With PBE0-D3(BJ)//ωB97X-D3(BJ), we obtain for the gas-phase reaction MoOF4 + Si(OH)(CH3)(OSiH3)2 → Mo(OSi(CH3)(OSiH3)2)(OH)F4 (second reactant: a molecular model of a silanol beside a methyl; surface modeled: a low-k organosilicate) (remark: not checked against measurements) a reaction enthalpy at 298 K of 2.0 kJ/mol.

Calculations on an isolated neutral Na–Os atom pair (lowest-energy electronic solution found, vs. two non-interacting atoms) with scalar-relativistic PBE0 (remark: not checked against measurements) yield an interaction energy (0.6 Å apart) of 666.5 eV, an interaction energy (0.7 Å apart) of 386.0 eV and an interaction energy (0.8 Å apart) of 237.5 eV.

With LDA on r²SCAN+rVV10 geometries, we obtain for a vacuum-separated Hf0.5Zr0.5O2 (101) slab containing 6 cation planes and constructed from the tetragonal structure (space group P42/nmc) (indexed on a 3.6 × 3.6 × 5.2 Å cell, Hf and Zr in alternate planes, bare, doped with 1 Si for Hf per 45 Å² cell, dopants in the outermost cation layer) (remark: not checked against measurements; the doped film is only metastable) a solution energy (taking up α-cristobalite and giving off monoclinic HfO2) of 0.629 eV per Si and a change on doping in the vacuum-level step (face near the dopants minus far face) of 0.78 eV.

Calculations on the reaction Si-H + NH3 → Si-NH2 + H2 of one molecule with one Si-H bond in hydrogenated amorphous silicon carbonitride (SiCN:H) with 39% H (modelled as Si36N22C28H54) (at one 1.49 Å bond picked for a low transition state, with the attacked Si bonded to 1 H, 1 N and 2 C, and the leaving H to 1 Si) with r²SCAN on r²SCAN+rVV10 geometries (remark: not checked against measurements; the glass is a bond-switching model) yield an energy of the molecule beside the bond before it reacts (relative to the free gas and the empty glass) of -0.38 eV.

Calculations on hydroxylated α-cristobalite SiO2(101) with 4.9 single silanols per nm², after adsorption of 3.7 HF per nm² (periodic surface cell, 1.63 nm² in area) with HSE06//r²SCAN+rVV10 yield a shift of the vacuum level from the unmodified surface (against the potential deep in the slab) of 0.59 eV.

Calculations on the gas-phase dissociation AsMe2(SMe) → AsMe2 + SMe with ωB97M-V//ωB97X-D3(BJ) (remark: not checked against measurements) yield a bond dissociation energy at 0 K of 2.58 eV.

Calculations on a Fe interstitial (Fe_{i}) in tetragonal HfO2 (space group P4_2/nmc, no. 137) with hybrid DFT (HSE06) (remark: a lower state may be missing; less sure for a partly filled d or f shell; an unsure finite-size correction; the host's gap may be too narrow; this method missed its lab check) yield a transition level above valence band (+6/+3) of 1.86 eV and a transition level below conduction band (+6/+3) of 4.45 eV.

Calculations on the TS of the ligand exchange TaCl5(g) + SiH2I2(g) → TaCl4I(g) + SiH2ClI(g) (reaction path with spin multiplicity 1) with ωB97X-D3(BJ) yield a Ta-Cl distance (breaking bond) of 2.56 Å, a Ta-Cl Mayer bond order (breaking bond) of 0.54, a Si-I distance (breaking bond) of 2.73 Å, a Si-I Mayer bond order (breaking bond) of 0.63, a Ta-I distance (forming bond) of 2.81 Å and a Ta-I Mayer bond order (forming bond) of 0.72.